Task: estimate the PET-OMAD-S (machine-learned potential) result for NbTaO₅ (010) in P2₁/m (9.6 Å thick film).
Answer: γ_surf 0.81 J m-2

Q: What does DFT-PBEsol give for the (11-20) surface of GaAlNP in P3m1 (7.0 Å film)?
A: The γ_surf is 0.46 J m-2.

Task: estimate the SevenNet-l3i5 (machine-learned potential) result for Ti₂HfN₃ (101̄0) in P3̄m1 (10.6 Å thick film).
Answer: γ_surf 2.28 J m-2

Task: estimate the DFT (LDA) result for MnP-type NiSi (100) (10.4 Å thick film) (remark: doubtful: it includes the strain energy of another functional's geometry).
Answer: γ_surf 2.57 J m-2

Q: What does DFT-r2SCAN give for the (100) surface of TiW in Cmmm (9.4 Å film) (remark: doubtful: it includes the strain energy of another functional's geometry)?
A: The γ_surf is 2.84 J m-2.

Task: estimate the DFT-PBEsol result for the (010) surface of ZrVSe4 in Pc (19.0 Å film).
Answer: γ_surf 0.96 J m-2

Task: estimate the DFT-PBE result for MnP-type PdSi (010) in Pnma (8.7 Å thick film).
Answer: γ_surf 1.31 J m-2

Q: What does CHGNet 0.3.0 (machine-learned potential) give for FeHfGe (101̄0) in P6̄2m (11.2 Å thick film)?
A: The γ_surf is 1.39 J m-2.

Task: estimate the DFT-PBE result for zinc-blende GaN (110) in F4̄3m (8.0 Å thick film).
Answer: γ_surf 1.71 J m-2

Task: estimate the r2SCAN+rVV10 result for the (110) surface of NbRu2Al in Fm-3m (8.7 Å film) (remark: doubtful: it includes the strain energy of another functional's geometry).
Answer: γ_surf 3.08 J m-2

Q: What does DFT-PBE give for CuCoV (010) in Imm2 (10.5 Å thick film) (remark: doubtful: it includes the strain energy of another functional's geometry)?
A: The γ_surf is 2.99 J m-2.

Task: estimate the DFT (LDA) result for the (010) surface of CoNiSi2 in Pmc21 (11.6 Å film) (remark: doubtful: it includes the strain energy of another functional's geometry).
Answer: γ_surf 3.43 J m-2

Task: estimate the DFT-r2SCAN result for Li₂HCl (112̄0) in R3̄m (15.0 Å thick film).
Answer: γ_surf 0.28 J m-2

Task: estimate the DFT (LDA) result for hexagonal MoSi₂ (0001) (4.4 Å thick film) (remark: doubtful: it includes the strain energy of another functional's geometry).
Answer: γ_surf 2.50 J m-2

Task: estimate the DFT-r2SCAN result for the (110) face of sinoite (Si₂N₂O) (4.7 Å thick film).
Answer: γ_surf 2.01 J m-2

Task: estimate the PBE+D3(BJ) result for Na₂Ag₂OTe (100) in Cmm2 (16.3 Å thick film) (remark: doubtful: it includes the strain energy of another functional's geometry).
Answer: γ_surf 0.23 J m-2

Task: estimate the DFT-r2SCAN result for the (110) surface of CoTe2 in Pa-3 (8.9 Å film) (remark: doubtful: it includes the strain energy of another functional's geometry).
Answer: γ_surf 0.55 J m-2

Q: What does PET-OMat-S (machine-learned potential) give for CuAgAs₂S₂ (100) in Pmn2₁ (7.8 Å thick film)?
A: The γ_surf is 0.33 J m-2.

Task: estimate the revPBE result for SrSi₂ (001) in P4₃32 (9.7 Å thick film) (remark: doubtful: it includes the strain energy of another functional's geometry).
Answer: γ_surf 0.79 J m-2

Q: What does DFT-PBEsol give for PtPd₅Ge₃ (010) in Amm2 (5.8 Å thick film)?
A: The γ_surf is 1.57 J m-2.

Task: estimate the EAM (force field) result for Al₂Cu₃Ni₃ (112̄0) in R3̄m (8.1 Å thick film).
Answer: γ_surf 1.41 J m-2

Q: What does PET-MAD-S 1.6 (machine-learned potential) give for the (010) surface of W3MoSi8 in Cmmm (7.9 Å film)?
A: The γ_surf is 2.14 J m-2.

Q: What does WC give for the (110) surface of CsCl-type LiHg in Pm-3m (9.2 Å film) (remark: doubtful: it includes the strain energy of another functional's geometry)?
A: The γ_surf is 0.65 J m-2.

Q: What does MACE-MPA-0 (machine-learned potential) give for NiPtGe₂ (100) in Pmn2₁ (5.4 Å thick film)?
A: The γ_surf is 1.17 J m-2.

Task: estimate the DFT-PBEsol result for Ga₃PAs₂ (010) in Imm2 (17.8 Å thick film).
Answer: γ_surf 0.70 J m-2

Task: estimate the MS2 result for WZ AlAs (112̄0) (16.2 Å thick film) (remark: doubtful: it includes the strain energy of another functional's geometry).
Answer: γ_surf 0.81 J m-2

Q: What does CHGNet 0.3.0 (machine-learned potential) give for the (11-20) surface of KCrS2 in R-3m (5.4 Å film)?
A: The γ_surf is 0.25 J m-2.

Task: estimate the DFT (LDA) result for TiO₂ (010) in Pnma (3.7 Å thick film).
Answer: γ_surf 0.51 J m-2
When TiO2 (rutile, P42/mnm) is measured, the mean surface energy is 2.2 J/m² (calorimetry).

Q: What does PET-OMAD-S+D3(BJ) (machine-learned potential) give for the (010) surface of In2Al3PAs4 in Imm2 (6.2 Å film)?
A: The γ_surf is 1.00 J m-2.

Task: estimate the revPBE result for CsCl-type AgLi (110) in Pm3̄m (9.0 Å thick film) (remark: doubtful: it includes the strain energy of another functional's geometry).
Answer: γ_surf 0.52 J m-2

Q: What does DFT-PBEsol give for Ag₂Th (112̄0) in P6/mmm (7.2 Å thick film)?
A: The γ_surf is 1.50 J m-2.

Task: estimate the DFT-PBEsol result for Si₂CGe (112̄0) in R3m (5.0 Å thick film) (remark: doubtful: the cells may differ in a second way, such as a distortion that only some of them made, so their differences needn't come from the stated change).
Answer: γ_surf 0.81 J m-2